First-principles data

Formula, Space group, Case, Theory, Elastic strain energy [meV/atom], "σ (uniaxial, tension positive) [GPa]"
GaVC2, "P3m1, No. 156", "-2.25% uniaxial strain along [0001], other dimensions held", MACE-MPA-0+D3(BJ) (machine-learned potential), 4.558, -5.595
Li2TaNbO6, "C2, No. 5", -1% uniaxial strain along [001], SevenNet-l3i5 (machine-learned potential), 0.358, -0.911